DFT results

FeB-type HfB (Pnma), element: B, temperature: 1200, vacancies: 2 by PET-MAD, by classical dynamics (remark: an upper limit) → log10 of the B tracer diffusion coefficient (or its upper bound) at 1200 K with 2% B vacancies, from MD with a universal interatomic potential -8.05 cm²/s